Within r2SCAN, the Y-vacancy pair (Y_Sn–V_Sn) in alpha-SnO (P4/nmm, tetragonal) (charge -1) (remark: such values missed their lab check, which had only other elements) is found to have an initial-state Sn 3d binding-energy shift from the perfect crystal (one atom 2.2 Å from the defect's centre) of -0.54 eV, an initial-state Sn 3d binding-energy shift from the perfect crystal (one atom 2.6 Å from the defect's centre) of -0.28 eV, an initial-state Sn 3d binding-energy shift from the perfect crystal (one atom 3.8 Å from the defect's centre) of -0.15 eV, an initial-state Sn 3d binding-energy shift from the perfect crystal (one atom 3.9 Å from the defect's centre) of -0.16 eV and an initial-state Sn 3d binding-energy shift from the perfect crystal (one atom 4.5 Å from the defect's centre) of -0.42 eV.